| compound | space group | theory | ratio of the best direction's lattice thermal conductivity to the worst's at 300 K by the Boltzmann equation in r2SCAN | lattice thermal conductivity in its worst direction at 300 K by the Boltzmann equation in r2SCAN [W/(m K)] | mean width of the phonons, as a share of their frequency, at 300 K by the Boltzmann equation in r2SCAN [%] | lattice thermal conductivity in its best direction at 300 K by the Boltzmann equation in r2SCAN [W/(m K)] | free path beyond which half of the heat is carried at 300 K by the Boltzmann equation in r2SCAN [nm] | mean lattice thermal conductivity with one isotope of each element at 300 K by the Boltzmann equation in r2SCAN [W/(m K)] |
|---|---|---|---|---|---|---|---|---|
| orthorhombic Ca2Si | - | r2SCAN meta-GGA | 1.14 | 2.22 | 2.2 | 2.53 | 12.4 | 2.44 |
| SnNaP | P6_3mc, hexagonal | r2SCAN meta-GGA | 3.26 | 1.50 | 2.8 | 4.90 | 22.2 | 3.91 |